bare m-HfO2(-111) surface, Cl atom (in Cl3Si; bonded to Si) of reacted SiCl4 (split into Cl3Si (on Hf and O) and Cl (on Hf)), adsorption density 0.76 nm⁻²
functional: r2SCAN+rVV10
remark: other products may be lower
d(Cl–Si): 2.01 angstrom
perpendicular height above the outermost heavy atom of the adsorbate-free substrate: 3.0 angstrom

amorphous SiO2 with 4.1 OH per nm², Cl atom (in Cl5Si2; bonded to Si; one of 5 alike) of the adsorbed product of the step O-H* + Si2Cl6 → O-Si(SiCl3)Cl2* + HCl (SiCl3 = trichlorosilyl), coverage 0.69 per nm²
functional: r2SCAN+rVV10
remark: one small patch, and a learned potential made the glass; the surface is metastable, as it has a lower form; the product may have lower forms
d(Cl–Si): 2.03 angstrom
perpendicular height above the outermost heavy atom of the adsorbate-free substrate: 0.6 angstrom

Si(100)-p(2×2) (clean, buckled dimers), Cl atom (bonded to Si of the surface) of reacted SiCl2 (split into ClSi (on Si) and Cl (on Si)), adsorption density 0.85 nm⁻²
functional: r2SCAN+rVV10
remark: other products may be lower
bond length between adsorbate Cl and surface Si: 2.08 angstrom
perpendicular height above the outermost heavy atom of the adsorbate-free substrate: 1.6 angstrom

Ru(0001), with a quarter layer of O in hcp hollows (2×2), Cl atom (bonded to Si; one of 2 alike) of intact adsorbed Si(nPr)Cl3, coverage 0.99 per nm²
functional: r2SCAN+rVV10
remark: at best metastable, as a reacted form is lower
d(Cl–Si): 2.04 angstrom
perpendicular height above the outermost heavy atom of the adsorbate-free substrate: 4.6 angstrom